Simulation summary

Mn2Co4GeSb (R-3m), -3% biaxial strain in the (0001) plane; DFT-PBEsol; net magnetic moment μ: 1.27 μB/atom
MnCoP (P-62m, No. 189); DFT-PBE; net magnetic moment μ: 1.02 μB/atom [experiment: MnCoP (Pnma): saturation moment per atom = 1 μB (approximate)]
Li4MoFe3P4 (Amm2), -1% biaxial strain in the (100) plane; DFT-PBE; net magnetic moment μ: 0.24 μB/atom
LaAgVO4 (P4/nmm); PBE+U; net magnetic moment μ: 0.00 μB/atom
MnRuPt₃Ni₃ (P4mm, No. 99), (001) plane strained biaxially by +3%; DFT-PBE; net magnetic moment μ: 1.00 μB/atom
KLaNbRuO₆ (F-43m, No. 216); vdW-DF-cx; net magnetic moment μ: 0.03 μB/atom
MnFeNi₆ (Cmmm, No. 65), (001) plane strained biaxially by +1.5%; DFT-PBEsol; net magnetic moment μ: 1.22 μB/atom
Fe₄Ta₂O₉ (P1, No. 1); PBE+U; net magnetic moment μ: 0.00 μB/atom
Co₇PtPd₆ (P4/mmm, No. 123), under an applied pressure of 8 GPa; DFT-PBEsol; net magnetic moment μ: 1.08 μB/atom
VSSe, 2D sheet; DFT-PBEsol; net magnetic moment μ: 0.27 μB/atom
KMnPdF₅ (Imma, No. 74); DFT-r2SCAN; net magnetic moment μ: 0.00 μB/atom
sigma-Ni2P2O7 (P21/c), +2% biaxial strain in the (001) plane, other dimensions held; PBE+U (remark: not the ground state); net magnetic moment μ: 0.36 μB/atom